Simulation summary

1. alpha-cristobalite SiO2 (101) surface carrying 4.9 × 10¹⁴ single silanols/cm², band of the torsion of OH bonded to Si (one mode per cell) at the reacting site after the step Mg-O-H* + HfCl4 → Mg-O-HfCl3* + HCl (earlier: MgCp2 binds at O-H and loses Cp as CpH, then H2O replaces the grafted group's Cp with OH, releasing CpH), 1.6 nm² surface cell: rev-vdW-DF2 (remark: such values missed their lab check in r2SCAN+rVV10; the product may have lower forms; less sure, as it couples to atoms that were held) harmonic wavenumber 452 cm-1
2. amorphous InGaZnO4 of low density (5.53 g/cm³), H atom (neighbours In at 1.78 Å (which has 3 O); nearest O at 2.73 and 2.77 Å) at an O vacancy with one H 2.6 Å away (charge 0; as H on metal; the missing O was bonded to 4 In; the metals nearest to the vacant site are In at 2.1 Å, In at 2.2 Å, In at 2.6 Å, In at 2.7 Å and Ga at 3.6 Å): HSE06 on r2SCAN geometries (remark: a learned potential made the glass; this form is never the stable one in HSE06) net s spin on the atom (in its PAW sphere) 0.017 electrons